{"formula": "trigonal BaSi2", "sg": "P-3m1", "case": "(10-10) biaxial strain, ε = +0.75%", "xc": "DFT-HSE06", "calculated energy gap [eV]": 0.00, "observed": "unstrained BaSi2 (phase not stated): band gap 1.3 eV (indirect, approximate)"}
{"formula": "Cs2SrMnI2Br4", "sg": "I4/mmm", "xc": "DFT-HSE06", "calculated energy gap [eV]": 4.44}